First-principles data

Mg$_3$RuC$_4$ [Immm, no. 71], (100) facet, 3.4 Å slab by PBEsol -> work function 2.94 eV
Co$_2$Cu [P-3m1, no. 164], (11-20) facet, 3.7 Å slab by PBEsol -> DOS within ~0.2 eV of E$_F$ 0.960 states/eV per atom, spin polarization near the Fermi level -64.28 %, largest atomic spin magnetic moment 1.849 Bohr magnetons
zincblende zinc(II) sulfide [F-43m, no. 216], (110) facet, 3.8 Å slab by HSE06@PBE -> calculated lowest direct band-gap energy E$_{dir}$ 4.000 eV [measured: bulk ZnS (cubic, F-43m): band gap 3.68 eV (298 K)]
CaAgCoAs$_2$ [I-4m2, no. 119] by PBEsol (remark: not the ground state) -> DOS within ~0.2 eV of E$_F$ 0.751 states/eV per atom, spin polarization near the Fermi level -49.51 %, largest atomic spin magnetic moment 0.841 Bohr magnetons
zincblende indium(III) antimonide [F-43m, no. 216], (110) facet, 13.7 Å slab by PET-OMat-S (machine-learned potential) -> surface energy 0.35 J/m²
high quartz (silicon dioxide) by PBEsol -> enthalpy of formation -2.76 eV per atom [measured: SiO2 (alpha, P3121): formation enthalpy -910.94 kJ/mol (298 K)]
HfS$_2$ (hafnium disulphide), atomically thin sheet by LDA -> electron affinity (EA) 5.41 eV
WMoO6 [P4mm], neutral W-on-Mo antisite, 32-atom cell, from the pure elements by PBEsol (remark: doubtful) -> ΔE$_f$ -0.79 eV
SnPbSSe [Pmc2$_1$, no. 26], Sb incorporated on the Pb sublattice ($\mathrm{Sb_{Pb}}$), 12.5% Sb substitution by rVV10 -> lattice constant a 4.280 Å, unit cell dimension b 4.376 Å, cell length c 11.90 Å, average distance from the dopant site to its 6 nearest neighbors 3.021 Å, ΔV/V (per-atom volumes) -0.558 %
TiNbInC [P-6m2, no. 187] by PBE -> volume 15.5 Å3/atom
cubic trivanadium silicide by LDA -> DOS within ~0.4 eV of E$_F$ 1.288 states/eV per atom
Al4Se3S [P3m1] by LDA -> calculated widest DOS gap near the Fermi level E$_F$ 1.049 eV, calculated ε(lowest unoccupied) − ε(highest occupied) 1.049 eV